DFT results

HSE06+D3(BJ) gives AgAlCOCl$_{4}$ (No. 2) (remark: doubtful) an average electron effective mass of 2.14 m_0. PBEsol gives FePd$_{5}$ (No. 189) (remark: doubtful: two programs disagree under PBEsol) an average DOS within approximately ±0.2 eV of the Fermi level of 0.774 states/eV per atom. r2SCAN gives LaAg$_{4}$ (No. 139) a heat of formation of -0.19 eV atom⁻¹. r²SCAN-L predicts that HfV$_{2}$In$_{4}$ (No. 139) has a heat of formation of 0.14 eV atom⁻¹. rVV10 predicts that Po$_{3}$TeCl$_{4}$ (No. 8) has a B$_{0}$ of 19 GPa. MACE-MPA-0 (machine-learned potential) predicts that Ba$_{3}$SiSeS$_{3}$O (No. 160) has a B$_{0}$ of 40 GPa. PBEsol gives K$_{4}$PdPtS$_{4}$ (No. 8) a Voigt–Reuss–Hill shear modulus of 15.14 GPa, an E$_{VRH}$ of 39.98 GPa, a max. Γ phonon freq. (computed cell) of 352.4 cm⁻¹, a K$_{2}$PdS$_{2}$–K$_{2}$PtS$_{2}$ mixing energy (Cmc21 endmembers as reference) of 0.023 meV atom⁻¹, a VRH Poisson's ratio of 0.320 and a longitudinal sound velocity v$_{l}$ (polycrystalline) of 3.783 km s⁻¹. r2SCAN gives Pt$_{5}$InAs (No. 123) a phonon contribution to the basal-plane electrical resistivity at room temperature of 18.07 μΩ cm, a c-axis resistivity due to electron-phonon scattering at room temperature of 11.60 μΩ cm, a λ$_{e}$-ph of 0.107 and an electron mean free path (EMFP) at room temperature of 32.30 nm.